{"compound": "an isolated pair of neutral Fe and Ru atoms", "system": "lowest electronic state found, positive if the Ru end is positive", "method": "scalar-relativistic r2SCAN", "dipole at 0.25 Å internuclear separation [D]": -0.73, "dipole at 0.3 Å internuclear separation [D]": -0.52, "dipole at 0.35 Å internuclear separation [D]": -0.62, "dipole at 0.4 Å internuclear separation [D]": 0.87, "dipole at 0.45 Å internuclear separation [D]": 1.16, "dipole at 0.5 Å internuclear separation [D]": 1.36}
{"compound": "isolated neutral Rh–I atom pair", "system": "μ < 0 if I is δ−, lowest-energy electronic solution found", "method": "scalar-relativistic r2SCAN", "dipole at 0.8 Å internuclear separation [D]": 2.88, "dipole at 0.9 Å internuclear separation [D]": 3.23, "dipole at 1 Å internuclear separation [D]": 2.09, "dipole at 1.1 Å internuclear separation [D]": 0.23, "dipole at 1.2 Å internuclear separation [D]": -0.17, "dipole at 1.3 Å internuclear separation [D]": 0.07}